Calculated properties

Calculations on W substituting for Ta in TaNb3CN3 [P4mm] (1 in 4) with PET-OMat-S (machine-learned potential) yield a substitution energy of 1.95 eV. With DFT (PBEsol), we obtain for Pd substituting for Ni in NiAl [R-3m] (under +1.6% of biaxial strain in the (0001) plane ({111} on the underlying cubic axes), 1 in 16) (remark: doubtful: it includes the strain energy of another functional's geometry) a substitution energy of -0.64 eV. Calculations on a phosphorus-for-sulfur substitution in tungstenite (WS₂) [P6₃/mmc] (1 in 16) with DFT-LDA (remark: doubtful: it includes the strain energy of another functional's geometry) yield a substitution energy of 1.98 eV. With SevenNet-l3i5 (machine-learned potential), we obtain for N substituting for O (site 1 of 2) in YScO3 [R32] (1 in 18) a substitution energy of 5.15 eV. With SCAN, we obtain for Pb substituting for In (site 1 of 2) in In2AlGaS6 [R3] (1 in 6) (remark: doubtful: it includes the strain energy of another functional's geometry) a substitution energy of 1.65 eV. Calculations on P substituting for C (site 2 of 2) in 4H-SiC [P63mc] (1 in 16) with r2SCAN meta-GGA (remark: doubtful: it includes the strain energy of another functional's geometry) yield a substitution energy of 3.20 eV. Calculations on Zr substituting for Sc in YScTa2O8 [P2] (1 in 4) with r2SCAN meta-GGA yield a substitution energy of 1.91 eV. With SevenNet-l3i5 (machine-learned potential), we obtain for a bismuth-for-germanium substitution in Ge1 Si9 [R3m] (1 in 4) a substitution energy of 1.78 eV. Calculations on an antimony-for-silicon substitution (next to 1 Pd, 5 Pt and 2 Si) in Ge1 Pd1 Pt3 Si3 [Pm] (1 in 12) with DFT (PBE) (remark: doubtful: it includes the strain energy of another functional's geometry) yield a substitution energy of 1.27 eV. With SevenNet-l3i5 (machine-learned potential), we obtain for Pt substituting for Ni (next to 4 Ni and 8 Ru) in Ru3CoNi4 [P2/m] (1 in 16) a substitution energy of 0.28 eV. With r2SCAN meta-GGA, we obtain for an antimony-for-silicon substitution (next to 4 Al, 2 In and 3 Mg) in Al2 In1 Mg1 Si2 [Pmn2₁] (1 in 8) (remark: doubtful: it includes the strain energy of another functional's geometry) a substitution energy of 0.07 eV. With DFT (PBEsol), we obtain for an indium-for-cadmium substitution (site 2 of 3) in Ba1 Cd11 [I4₁/amd] (1 in 22) a substitution energy of 0.22 eV. Calculations on Se substituting for Te in Sn2S3Te [P3m1] (1 in 4) with vdW-DF (remark: doubtful: it includes the strain energy of another functional's geometry) yield a substitution energy of -0.62 eV. Calculations on a germanium-for-gallium substitution in Al1 Ga1 Sb2 [R3m] (1 in 7) with DFT (PBE) yield a substitution energy of 0.97 eV. With DFT (PBE), we obtain for a phosphorus-for-carbon substitution in C3 Ge1 Si4 [P4̄3m] (1 in 12) a substitution energy of -0.82 eV. With MACE-MPA-0+D3(BJ) (machine-learned potential), we obtain for Fe substituting for Ga (site 4 of 4) in Ga4Te3S [P1] (1 in 16) a substitution energy of 1.78 eV. With PBE+D3(BJ), we obtain for an indium-for-tin substitution in Ge1 S4 Sn1 [P3m1] (1 in 4) a substitution energy of 0.84 eV. Calculations on a germanium-for-bismuth substitution in Bi1 Co3 In1 S2 [R3̄m] (1 in 4) with DFT (PBEsol) yield a substitution energy of -0.49 eV. With PET-OMat-S+D3(BJ) (machine-learned potential), we obtain for a barium-for-lead substitution in tetragonal perovskite PbTiO₃ (1 in 6) a substitution energy of -3.97 eV. Calculations on an antimony-for-arsenic substitution (site 4 of 4) in As4 Ga1 In3 [R3m] (1 in 16) with r2SCAN meta-GGA yield a substitution energy of 0.66 eV. Calculations on a mercury-for-indium substitution in Ga1 In1 Se2 [P6̄m2] (1 in 8) with optB88-vdW (remark: doubtful: it includes the strain energy of another functional's geometry) yield a substitution energy of 1.24 eV. Calculations on a bismuth-for-silicon substitution in kesterite Cu₂ZnSiSe₄ (1 in 4) with DFT (PBEsol) yield a substitution energy of 1.42 eV. Calculations on a phosphorus-for-nitrogen substitution (site 2 of 2) in Al5 N6 Sc1 [C2/m] (1 in 18) with PET-OMat-S (machine-learned potential) yield a substitution energy of 4.96 eV. Calculations on In substituting for Sn in Si3Ge2Sn [P3m1] (1 in 4) with MACE-MPA-0 (machine-learned potential) yield a substitution energy of 0.34 eV.